First-principles data

DFT (PBEsol) predicts that tetragonal Al2AsSb (space group No. 115) (+2.4% (001) biaxial strain) has a calculated smallest direct gap of 0.507 eV.

OFR2 predicts that orthorhombic ZnLiAu4Cd2Ba2 (space group No. 21) (remark: doubtful) has a density of states within about 0.2 eV of the Fermi level of 0.424 states/eV per atom.

PET-OMAD-S+D3(BJ) (machine-learned potential) predicts that Y3BiS4Se2 (space group Pm) has a shear modulus (Hill average) of 23.63 GPa, a Young's modulus (Hill average) of 60.24 GPa, a highest zone-centre vibration of the computed cell of 298.1 cm⁻¹, an energy of mixing from Bi2S2Se and Y2S2Se in the R-3m structure of 14.39 meV/atom and a Poisson's ratio (Hill average) of 0.275.

hybrid DFT (HSE06) gives MgPd2Ga (space group P4/mmm) an elastic Debye temperature of 264.2 K.

DFT (PBEsol) gives tetragonal AgWTaTi (space group No. 99) a bulk modulus of 178 GPa.

rVV10 predicts that monoclinic SnSr2I6 (space group No. 12) (-1.5% (001) biaxial strain) has a lowest optical phonon at the zone centre (negative if imaginary) of 20.08 cm⁻¹.

SG4 predicts that Ga2AlP2As (space group P-3m1) has a density of states within about 0.2 eV of the Fermi level of 0.413 states/eV per atom.

DFT (PBEsol) gives hexagonal ZnCaOTe (space group No. 186) a bulk modulus of 55 GPa.

HISS+SOC gives monoclinic ScYC (space group No. 10) (uniaxially strained by +0.8% along [010]) a volume of 20.4 Å³ per atom.

DFT (PBEsol) predicts that tetragonal PbInNaO4 (space group No. 82) has an elastic Debye temperature of 164.0 K.

Experimentally, unstrained Mn3Ge (hexagonal DO19, P63/mmc) has a = 5.36, c = 4.32 Å. DFT (r2SCAN) gives hexagonal Mn3Ge (space group P63/mmc) (-0.75% uniaxial strain along [0001]) a lattice constant a of 5.458 Å, a lattice constant c of 4.350 Å, a density of 7.027 g/cm³, a mean distance to the nearest neighbour of 2.674 Å, a shortest distance from Mn to its first shell of neighbours of 2.674 Å and a longest distance from Mn to its first shell of neighbours of 2.764 Å.

hybrid DFT (HSE06) gives tetragonal Hg4CdSe5 (space group No. 82) a volume of 29.4 Å³ per atom.

DD-r2SCANH gives monoclinic Hf2Sc2O7 (space group No. 12) (at the lattice parameters of In2Hf2O7) a calculated smallest direct gap of 7.279 eV.

DFT (r2SCAN) gives Ag2GeTe3 (space group Imm2) (remark: without LO-TO splitting) a highest zone-center phonon frequency of 225 cm⁻¹.

N12 predicts that trigonal AlIn2N3 (space group No. 156) (uniaxially strained by -1.5% along [0001]) has a calculated smallest direct gap of 0.581 eV.

hybrid DFT (HSE06) gives trigonal WHf2S3Te3 (space group No. 156) a calculated band gap of 0.00 eV.

optB88-vdW predicts that hexagonal AuHf4C2S (space group No. 187) has a density of states within about 0.2 eV of the Fermi level of 0.531 states/eV per atom.

GAM predicts that orthorhombic Zn2AgCu3Y (space group No. 42) has a calculated band gap of 0.00 eV.

LAK predicts that CaScSb (space group P4/nmm) has a density of states within about 0.2 eV of the Fermi level of 0.719 states/eV per atom.

HSE06+D3(BJ) gives triclinic TiHf2Se3S3 (space group No. 1) (at a pressure of 4.5 GPa) a volume of 19.8 Å³ per atom.

SCAN+rVV10 predicts that cubic PdC2 (space group No. 205) has a volume of 10.1 Å³ per atom.

DFT (r2SCAN) predicts that rhombohedral AlSrB2O6 (space group No. 148) (remark: without LO-TO splitting) has a highest zone-center phonon frequency of 1257 cm⁻¹.

DFT (PBEsol) predicts that tetragonal In3KAs2Te2 (space group No. 115) (remark: without LO-TO splitting) has a highest zone-center phonon frequency of 214 cm⁻¹.

PBEsol+D3 predicts that tetragonal CdRb2GeSe4 (space group No. 121) has a hole mass (harmonic mean over directions) of 0.624 m_e.

In experiments on PbS (Fm-3m), a = 5.936 Å (cubic, 299 K) and the density is 7.58 g/cm³ (galena). DFT (PBEsol) predicts that rocksalt lead sulfide has a lattice constant a of 5.908 Å, a density of 7.707 g/cm³, a mean distance to the nearest neighbour of 2.954 Å and a mean distance from S to its 6 nearest neighbours of 2.954 Å.

AM05 predicts that tetragonal Pd4Se (space group No. 114) (uniaxially strained by +1.2% along [001]) has a density of states within about 0.2 eV of the Fermi level of 0.456 states/eV per atom, an energy relative to the unstrained cell of 0.602 meV/atom and a uniaxial stress, positive in tension of 1.003 GPa.

SCAN predicts that In3Ga3N4As2 (space group P3m1) (remark: doubtful: it includes the strain energy of another functional's geometry) has a formation energy of -0.08 eV per atom.

hybrid DFT (HSE06) predicts that monoclinic Sn3Cd2O8 (space group No. 12) has a calculated band gap of 2.92 eV.

When BaSnO3 (Pm-3m) is measured, the static permittivity is 20 (perovskite, ceramic). DFT (PBEsol) predicts that cubic barium stannate (space group No. 221) (remark: doubtful) has a static dielectric constant of 22.5.

GW (G0W0@HSE06) gives orthorhombic TiSrSi2O7 (space group No. 63) (uniaxially strained by -0.75% along [001]) a calculated band gap of 7.34 eV.

MACE-MPA-0 (machine-learned potential) gives Na2SrSnBr6 (space group R3) a shear modulus (Hill average) of 7.10 GPa, a Young's modulus (Hill average) of 18.90 GPa, an elastic constant C11 of 28.92 GPa, an elastic constant C12 of 15.06 GPa, an elastic constant C13 of 14.50 GPa and an elastic constant C33 of 23.07 GPa.

optB88-vdW predicts that wurtzite zinc sulfide (-2.4% strain along [11-20], no Poisson relaxation) has an energy relative to the unstrained cell of 4.365 meV/atom and a uniaxial stress, positive in tension of -2.929 GPa.